the aqueous conversion of [RuOF3(OH)(H2O)] (distorted octahedral, singlet) to [RuOF3(OH)] (trigonal bipyramidal, singlet) (balanced by liquid water) was studied in LC-ωPBE-D3(BJ)/SMD//B3LYP-D4 with no outer waters (remark: not checked against measurements), where its ΔG⦵ at 25 °C equals -10.1 kJ mol⁻¹.
The 48 Ga atoms in amorphous oxide of Ga and Zn in the atomic ratio 2:1 (defect-free, quenched sample 2) was studied in HSE06 on r2SCAN geometries (remark: such values missed their lab check; a learned potential made the glass), where its mean absolute ⁷¹Ga quadrupolar coupling constant C_Q over all sites equals 17.4 MHz, its mean absolute ⁷¹Ga quadrupolar coupling constant C_Q over the 37 sites coordinated by 4 O atoms equals 18.5 MHz and its mean absolute ⁷¹Ga quadrupolar coupling constant C_Q over the 10 sites coordinated by 5 O atoms equals 13.4 MHz.
Within HSE06 on r2SCAN geometries, a Ga atom (bonded to 4 O; 3.62 Å from the defect) at an O vacancy holding one H (charge +1; as H on metal; the missing O was bonded to 3 In; nearest metals In at 1.9 Å, In at 2.2 Å, In at 2.3 Å, Ga at 2.9 Å and Ga at 3.5 Å) in amorphous InGaZnO4 cooled from the melt at 3 K/ps (remark: such values missed their lab check; a learned potential made the glass; the sign means little, as η is near 1) is found to have a ⁷¹Ga NMR quadrupolar coupling parameter C_Q of -23.1 MHz.
interstitial O near the interface of amorphous Al2O3 on amorphous InGaZn4O7 (1.4 Å into the amorphous Al2O3 from interface 2, bonded to 2 Al + 1 In at charge +1, bonded to 2 Al + 1 In at charge -2) was studied in TASK (remark: one site in one model; a metastable level in HSE06; the glass itself may hold the carrier; the defect moves or rebonds away from this site; its depth differs with its charge; the same calculation in HSE06 missed its lab check), where its 0/-1 CTL referenced to the VBM of amorphous InGaZn4O7 equals 0.70 eV and its -1/-2 CTL referenced to the VBM of amorphous InGaZn4O7 equals 0.25 eV.
IrH(ads) on IrAl(110) with Al/Ir termination was studied in rev-vdW-DF2 (remark: this method missed its lab check), where its energy of formation from Ir(s) and H2(g) equals 1.18 eV.
Gd on the Hf sublattice at the 180° domain boundary on (100) in polar orthorhombic Hf0.5Zr0.5O2 (Pca2_1, No. 29) (with the tetragonal pattern kept and the polar layers in register, cations ordered in planes that alternate along c, charge -1, defect at (0, 0, 0) of the non-polar parent's cell, one defect per 51 Å² of wall) was studied in r2SCAN+rVV10 (remark: not checked against measurements; the two domains differ here, though by symmetry they shouldn't; uncorrected for its images' field, which can attract the wall), where its defect energy offset between the two domains, magnitude equals 0.033 eV.
The Al–vacancy complex (Al_Si–V_O) in α-quartz SiO2 (charge -1, atom: Al with 3 O at 1.73 to 1.75 Å and 1 Si at 2.51 Å, part of the defect) was studied in HSE06 ΔSCF on r2SCAN geometries (remark: such values missed their lab check, which had only other elements), where its Al 2p core-level shift with respect to Al_Si in the -1 charge state equals -0.09 eV.
Within r2SCAN on HSE06 geometries, the H–H complex (H_i–H_i) in α-Al2O3 (charge +1, spin 1/2, about C1 symmetry, nucleus: O with 4 Al at 1.87 to 2.01 Å and 1 H at 1.94 Å, 1.94 Å from the atom with the most spin) (remark: this charge is never the stable one) is found to have a quadrupolar coupling constant χ of oxygen-17 of 2.08 MHz and an integrated spin magnetization in the atom's Voronoi volume of 0.057 electrons.
Within PBE0-D3(BJ)/SMD//B3LYP-D4, the breaking of the Si-N bond in a cluster model of SiCN, Si(OH)3-NHSi(CH3)3, on reaction with H3PO4 in the aqueous phase (3 further explicit waters, etchant at 1 mol/L, associative path) (remark: this method missed its lab check) is found to have a ΔG(separated reactants → reactant complex) at 25 °C of -6.3 kJ mol⁻¹, a Gibbs free energy change at 25 °C from the separated reactants to transition state 1 (Si-O bond-forming step) of 11.6 kJ mol⁻¹, a Gibbs free energy of the intermediate (adduct) relative to the separated reactants at 25 °C of -2.4 kJ mol⁻¹, a relative Gibbs energy of TS2 (Si-N cleavage and H transfer, 25 °C, separated reactants = 0) of 15.4 kJ mol⁻¹ and a Gibbs free energy change from the separated reactants to the product complex at 25 °C of -70.6 kJ mol⁻¹.
Vacancy-mediated migration of Si in Nb2N (niobium nitride) (P-31m, No. 162) (on Nb's site, paired with a vacancy of Nb) was studied in PBEsol on r2SCAN geometries (remark: the same calculation in r2SCAN missed its lab check), where its diffusion activation energy at constant vacancy concentration equals 2.36 eV.
An O atom (bonded to 2 In and 1 Zn; to 1 In, 1 Ga and 1 Zn without the defect; 2.08 Å from the defect) at interstitial H (charge -1; as a hydroxyl; nearest metals Ga at 2.3 Å, In at 2.7 Å, In at 2.7 Å, Zn at 3.1 Å and In at 3.2 Å) in amorphous indium gallium zinc oxide with an atomic ratio of In:Ga:Zn = 3:1:2 was studied in LAK on r2SCAN geometries (remark: such values missed their lab check; a learned potential made the glass; metals trap two of the electrons, and in HSE06 such forms are almost never as stable as charge +1; includes a lasting rearrangement of the glass), where its ¹⁷O QCC (C_Q) equals 4.08 MHz.
The reaction Si(nBu)(OH)3 → Si(nBu)(OH)2* + OH* (Si(nBu)(OH)3 = butyltrihydroxysilane) on clean Cu(111) surface (0.88 nm² cell) was studied in r2SCAN+rVV10 (remark: this method missed its lab check on barriers), where its ETS relative to the separated reactants equals 0.16 eV.
Within transition-state theory on rev-vdW-DF2//r2SCAN+rVV10 (no better than guessing on published processes), the initial uptake of HfCl4 after the inhibitor benzotriazole (100 Pa; a layer with a one-molecule gap in each cell wherever it stays) on bare W(110) surface relative to amorphous SiO2 with 4.1 OH nm⁻² (precursor at 10 Pa) (remark: this method missed its lab check on sticking probabilities; first steps on ideal surfaces, not a film's selectivity; one patch of a glass that a learned potential made; the slab has a lower form; this approach missed its lab check on selectivity; uptake on SiO2 may be too low; uptake on W(110) may be too high) is found to have a log10 uptake rate on W(110) minus log10 uptake rate on SiO2 at 250 °C of 3.8 and a log10 uptake rate on W(110) minus log10 uptake rate on SiO2 at 350 °C of 3.8.
Within ωB97M-V/SMD//B3LYP-D4 with 12 explicit outer waters, the acid dissociation [Cu(C2O4)(H2O)]⁻ ⇌ [Cu(C2O4)(OH)]²⁻ + H⁺ in aqueous solution (ligand, in any protonation state: oxalate) (remark: this method missed its lab check; the method's mean absolute error on like measurements is 1.6 log units) is found to have an acid dissociation constant (pKa) at 25 °C of 10.6 and a standard Gibbs free energy change for the reaction at 25 °C of 60.6 kJ mol⁻¹.
Within PBE0-D3(BJ)//ωB97X-D3(BJ), the gas-phase dissociation AlCl2(NHMe) → AlCl2 + NHMe (remark: not checked against measurements) is found to have a BDE at 0 K of 4.04 eV.
Within rev-vdW-DF2//r2SCAN+rVV10, the reaction Al (adatom) + Sb (top layer) → Al (top layer) + Sb (adatom) (incorporation of an adatom) on clean Si(001)-2×1, with its top layer of Sb (2.36 nm² cell) (remark: not checked against measurements) is found to have an incorporation energy (negative if favourable) of 0.15 eV.